Computed values

Within r2SCAN meta-GGA, LiAg3I4 (space group I-42m) ((001)-plane biaxial strain: +2%) is found to have a wavenumber of the lowest-lying optical phonon at the Brillouin zone centre (negative if imaginary) of 25.73 cm⁻¹, a mean high-frequency relative permittivity of 4.129, a static refractive index n(0) averaged over directions of 2.032 and an optical anisotropy Δn (ne − no) of -0.031. Within rVV10, ZrTiSe4 (space group C2/m) is found to have a computed band gap of 0.00 eV. Within WC, B2NP (space group R3m) ((10-10)-plane biaxial strain: +4.5%) is found to have a computed band gap of 0.00 eV. BaPt2As (space group I-42d) (uniaxial [110] strain of -1%) was studied in HISS, where its V/N equals 27.5 Å³ per atom. Within SevenNet-l3i5 (machine-learned potential), In2GaAl3P6 (space group P31m) is found to have a bulk modulus K of 69 GPa. BAl3N2As2 (space group Cm) was studied in HSE06 hybrid DFT, where its computed band gap equals 0.52 eV. AgBSe2 (space group Cc) (at 8 gigapascals) was studied in r2SCAN meta-GGA, where its V/N equals 17.1 Å³ per atom. Ca4RuIrRh2N4 (space group Fmmm) was studied in DFT-LDA, where its electronic density of states near the Fermi level (within about 0.4 eV) equals 0.468 states/eV per atom. Within r2SCAN meta-GGA, SrCo2As2 (space group I4/mmm) is found to have an E_form of -0.63 eV atom⁻¹. SnHgSeTe (space group P63mc) was studied in RS-DDH, where its computed band gap equals 0.66 eV. Mg2CuAl (space group Amm2) was studied in rev-vdW-DF2, where its electronic density of states near the Fermi level (within about 0.2 eV) equals 0.328 states/eV per atom and its average Fermi velocity equals 8.834 10⁵ m/s. Zn3Y6Al2In (space group Immm) was studied in r2SCAN meta-GGA, where its theoretical density equals 5.256 g/cc, its average nearest-neighbor distance ⟨dNN⟩ equals 3.095 Å, its unit-cell parameter a equals 5.108 Å, its b equals 7.246 Å, its length of lattice vector c equals 15.34 Å and its ⟨d⟩ from the Zn site to its 8 NNs equals 3.132 Å. CdSiN2 (space group I-42d) (+2.4% (001) biaxial strain, out-of-plane dimension fixed) was studied in r2SCAN meta-GGA (remark: without LO-TO splitting), where its highest-frequency Γ mode without LO–TO splitting equals 876 cm⁻¹. In2Ga3AlP2As4 (space group P1) was studied in DFT (PBEsol), where its direction-averaged hole mass mh (harmonic mean) equals 0.152 m₀, its Hill shear modulus equals 37.43 GPa, its Young's modulus E in the Hill approximation equals 94.97 GPa, its max. Γ phonon freq. (computed cell) equals 391.4 cm⁻¹, its energy of mixing ΔE_mix (reference states: Ga5AlP2As4 and In5AlP2As4, both in space group R3) equals 10.17 meV atom⁻¹ and its VRH Poisson's ratio equals 0.269. CsKAgSb (space group Ama2) was studied in r2SCAN meta-GGA, where its computed band gap equals 1.57 eV. Within DFT (PBEsol), SrSnNb2O8 (space group C2/m) is found to have a Debye temperature derived from elastic moduli of 317.9 K. MgOF (space group C2/m) was studied in DFT (PBEsol), where its V/N equals 9.9 Å³ per atom. Within DFT (PBEsol), Ta5Ni2 (space group I4/mmm) is found to have a computed band gap of 0.00 eV. Hf3ZrC4 (space group I4/mmm) was studied in PET-OMat-S (machine-learned potential), where its V/N equals 12.7 Å³ per atom. Within PBEsol+SOC, BaSrFe2S6 (space group Fm-3m) is found to have an electronic density of states near the Fermi level (within about 0.2 eV) of 0.796 states/eV per atom, a largest on-site spin moment of 2.595 μ_B and a maximum magnitude of the site-projected orbital moment of 0.062 μ_B. Na3HF2 (space group Immm) was studied in r²SCAN+D3(BJ) (remark: doubtful), where its direction-averaged hole mass mh (harmonic mean) equals 3.466 m₀. TiSn2S3Se3 (space group P3m1) was studied in HSE06+D3(BJ), where its E_form equals -0.80 eV atom⁻¹. Mg3HgS4 (space group Cmmm) was studied in DFT (PBEsol), where its E_form equals -1.09 eV atom⁻¹. RhCoAl2 (space group Fm-3m) was studied in PET-OMAD-S (machine-learned potential), where its bulk modulus K equals 187 GPa. InPtPd2 (space group P4/mmm) was studied in SOGGA11, where its bulk modulus K equals 162 GPa. PbZnSSe (space group P63mc) was studied in r2SCAN meta-GGA, where its V/N equals 28.3 Å³ per atom. Li3TaS4 (space group P-43m) was studied in HSE06 hybrid DFT, where its computed band gap equals 4.25 eV. CaPdP (space group P63/mmc) was studied in PET-OMat-S (machine-learned potential), where its V/N equals 20.4 Å³ per atom. CsOsF6 (space group R-3) was studied in r2SCAN meta-GGA, where its V/N equals 17.8 Å³ per atom. Mg3ZnO4 (space group Pmmm) ((001)-plane biaxial strain: -1.2%) was studied in PET-OMAD-S (machine-learned potential), where its mean phonon thermal conductivity κph at a temperature of 300 K equals 19.30 W/m-K and its average lattice thermal conductivity of the isotopically pure crystal at 300 K equals 20.05 W/m-K. V2Fe (space group Cmcm) (lattice fixed to that of Ti2Fe) was studied in MACE-MPA-0 (machine-learned potential), where its wavenumber of the lowest-lying optical phonon at the Brillouin zone centre (negative if imaginary) equals 115.1 cm⁻¹. Within r2SCAN meta-GGA, SrZrAs2O8 (space group C2/m) is found to have a computed band gap of 4.19 eV.